DFT results

Crystal & Symmetry & System & Theory & Remark & Result \\
\hline
Zr4S5SeTe2 & Pm, monoclinic & Br-for-S substitution (site 5 of 5), on 1 of 15 sublattice sites & r2SCAN & - & density of states within about 0.4 eV of the Fermi level 0.286 states/eV per atom \\
PbTi2Ba3O9 & P-3m1, trigonal & neutral O-site vacancy (next to 2 Ti), supercell of 30 atoms & HSE06 & - & calculated widest gap near the Fermi level 3.208 eV; calculated gap between filled and empty levels 3.208 eV \\
Sn12GeSiO16 & P3m1 & - & GW (G₀W₀@HSE06) & - & calculated widest gap near the Fermi level 3.198 eV; calculated gap between filled and empty levels 3.198 eV \\
Al3Hf4 & P6/mmm, hexagonal & Y-for-Hf substitution (14-fold site), biaxial ε∥ = +3% on (0001), 6.25% Y & PBEsol & - & lattice constant a 5.466 Å; lattice constant c 5.301 Å; mean distance from the doped site to its 2 nearest neighbours 2.695 Å; change in volume per atom 0.404 % \\
Pd5Au2Ag & Pbam & neutral Pd vacancy (site 2 of 3), 32-atom cell & HSE06 & - & density of states within about 0.4 eV of the Fermi level 0.571 states/eV per atom \\
TiCu4Te4 & I-42m, tetragonal & - & revPBE0 & - & median energy of the optical transitions 4.330 eV \\
HgMgTe2(100) slab & Pmn21, orthorhombic & 4.6-Å-thick slab & SCAN+rVV10 & - & ionization potential 5.60 eV \\
SrBi2TiO6 & R3 & - & PBEsol & - & shear modulus (Hill average) 23.05 GPa; Young's modulus (Hill average) 63.56 GPa; elastic constant C11 162.7 GPa; elastic constant C12 131.9 GPa \\
Ni5CuV2 & Cmmm, orthorhombic & - & r2SCAN & - & volume 11.0 Å³ per atom \\
Ir2RuWO8 & Cmm2, orthorhombic & neutral O-site vacancy (site 2 of 4), supercell of 24 atoms & PBEsol & - & density of states within about 0.4 eV of the Fermi level 0.477 states/eV per atom \\
Cs2IrPdO6 & P-3m1 & neutral Pd interstitial, 30-atom cell, from the pure elements & PBEsol & not the ground state; doubtful & formation energy 0.92 eV \\
HgCd2S3 & Cm, monoclinic & Cu-for-Cd substitution (site 4 of 4), on 1 of 12 sublattice sites & Hartree-Fock & - & largest spin moment on one atom 0.952 μB \\
GeS2 & I-42d & Mg substituting for Ge, 1 in 10 & SevenNet-l3i5 (machine-learned potential) & - & substitution energy 0.13 eV \\
Pt2MoW & P4/mmm, tetragonal & neutral Mo-site vacancy, supercell of 32 atoms & SOGGA & doubtful: the average over energy may be far from the value at the Fermi level itself, and can even change the other way & density of states within about 0.4 eV of the Fermi level 0.764 states/eV per atom \\
Al2Ru & I4/mmm, tetragonal & Bi-for-Al substitution, on 1 of 18 sublattice sites & HSE06 & doubtful: it includes the strain energy of another functional's geometry & substitution energy 4.42 eV \\
Al2AgCuPtRhTi2 & I-4, tetragonal & - & r2SCAN & - & volume 14.7 Å³ per atom \\